Calculated properties

Q: What does r2SCAN meta-GGA give for N3Nb2Ta4 (Cm) (under biaxial strain of +2% in the (001) plane, other dimensions fixed)?
A: The density of electronic states g(E) within roughly 0.2 eV on either side of the Fermi level is 0.359 states/eV per atom, the E(ε) − E(0) is 20.23 meV atom⁻¹ and the mean in-plane normal stress in the tension-positive convention is 11.92 GPa.

Q: What does DFT (PBEsol) give for ordered Ni2Ge0.5Si0.5 (P-6m2) (pressurized to 2.5 GPa)?
A: The density of electronic states g(E) within roughly 0.2 eV on either side of the Fermi level is 0.570 states/eV per atom.